Simulation summary

Within MS1, trigonal Ag2Mn2TiSe6 [P-31m] is found to have an electronic density of states near the Fermi level (within about 0.4 eV) of 0.373 states/eV per atom, a spin polarization near the Fermi level of 91.41 % and a largest atomic spin magnetic moment of 3.999 μ_B. The (110) surface of Sc2NiIn [P4/mmm] (11.2 Å film) was studied in r²SCAN, where its work function equals 3.78 eV. Within HSE12, the neutral Ti vacancy in G-phase Ti6Ni7Al16 (cell size N_atoms = 29) is found to have an electronic density of states near the Fermi level (within about 0.4 eV) of 0.285 states/eV per atom. The (010) facet of orthorhombic Zr2ZnSi [Amm2] (5.7 Å thick film) was studied in r²SCAN, where its surface energy γ equals 2.25 J/m².